Simulation summary

With TPSS, we obtain for B1-MoN an electronic DOS in a window of about ±0.2 eV centered on the Fermi energy of 0.854 states/eV per atom, a ⟨vF⟩ of 5.891 10⁵ m/s and a relative total energy (P63mc phase taken as zero) of 396.9 meV atom⁻¹.
With DFT-PBEsol, we obtain for PtNiGe2 in Pmc21 ((001) biaxial strain, ε = +3.6%) an electronic DOS in a window of about ±0.2 eV centered on the Fermi energy of 0.383 states/eV per atom and a mean in-plane stress (negative in compression) of 4.587 GPa.
Calculations on Sr2NbTiO6 in P4/mmm ((001) biaxial strain, ε = -1.5%) with DFT-r2SCAN yield an electronic DOS in a window of about ±0.2 eV centered on the Fermi energy of 0.187 states/eV per atom.
With DFT (LDA), we obtain for B27 TiSi (under uniaxial strain of -2% in the [100] direction) an electronic DOS in a window of about ±0.2 eV centered on the Fermi energy of 0.287 states/eV per atom, an energy relative to the unstrained structure of 3.392 meV atom⁻¹ and a longitudinal stress in uniaxial tension (+) or compression (−) of -3.782 GPa.
With DFT-PBEsol, we obtain for Ti3CN2 in Immm ((010) biaxial strain, ε = -1.2%) an electronic DOS in a window of about ±0.2 eV centered on the Fermi energy of 0.345 states/eV per atom, an energy relative to the unstrained structure of 6.356 meV atom⁻¹ and a mean in-plane stress (negative in compression) of -9.027 GPa.
With DFT-PBE, we obtain for CuGaCr2Se6 in R3 (+0.5% uniaxial strain along [0001]) an electronic DOS in a window of about ±0.2 eV centered on the Fermi energy of 0.342 states/eV per atom, an electron spin polarization in an energy window around EF of 53.36 % and a largest local magnetic moment (spin contribution) of 2.758 μ_B.
Calculations on VCr2Sn in Fm-3m with DFT (LDA) (remark: doubtful) yield an electronic DOS in a window of about ±0.2 eV centered on the Fermi energy of 0.384 states/eV per atom, a ⟨vF⟩ of 1.802 10⁵ m/s, an electron spin polarization in an energy window around EF of -79.23 %, a G_VRH of 82.85 GPa, a polycrystalline Young's modulus (Hill) of 216.0 GPa and a second-order elastic constant C11 of 286.5 GPa.
With DFT-r2SCAN, we obtain for TaWS2Se2 in P-6m2 (under uniaxial strain of +1.6% in the [11-20] direction) an electronic DOS in a window of about ±0.2 eV centered on the Fermi energy of 0.409 states/eV per atom.